Calculated properties

| Crystal | Space group | Method | Real part of the dielectric function at 633 nm | Imaginary part of the dielectric constant at a wavelength of 633 nm |
|---|---|---|---|---|
| NbVCoPt | Pmmm | r2SCAN | -2.2 | 28 |
| Mn2FeSi | Pmmm | r2SCAN | 3.2 | 27 |
| Y6GeAs3S2 | C2/m | r2SCAN | 6.0 | 6.9 |
| Y3Ag5 | P-62m | r2SCAN | -3.3 | 13 |
| TbOsB4 | Pbam | r2SCAN | 9.7 | 12 |
| BaAg5Se4 | Immm | r²SCAN+rVV10 | 5.7 | 2.4 |
| Mg3Zn2In | P4/mmm | r2SCAN | -19 | 14 |
| Pt3Si4 | C2/m | r2SCAN | -3.4 | 13 |
| Ni6IrPt | P4/mmm | r2SCAN | -14 | 27 |
| Zr6FeSi2 | P-62m | r2SCAN | -0.87 | 20 |
| Sc4Rh5Ga | P4/mmm | r2SCAN | -3.0 | 13 |
| NiMn2Se4 | Fd-3m | r2SCAN | 4.4 | 8.7 |
| YRuCuSi2 | I-4m2 | r2SCAN | -1.8 | 15 |
| SrCaPd4Ge2 | P-6m2 | r2SCAN | -4.3 | 5.3 |
| Mg4Ga | Imma | r2SCAN | -35 | 23 |
| LaScSi | P4/nmm | r2SCAN | 11 | 18 |